Calculated properties

With LAK on r2SCAN geometries, we obtain for an O atom (bonded to 2 In and 2 Zn; to 1 In and 3 Zn without the defect; 3.61 Å from the defect) at interstitial H (charge +1; as a hydroxyl; nearest metals Zn at 2.4 Å, Zn at 2.4 Å, Zn at 2.5 Å, Zn at 2.5 Å and In at 3.0 Å) in amorphous In-Zn oxide (In:Zn = 1:3) (remark: such values missed their lab check; a learned potential made the glass; includes a lasting rearrangement of the glass) a ¹⁷O quadrupolar coupling constant C_Q of 4.46 MHz.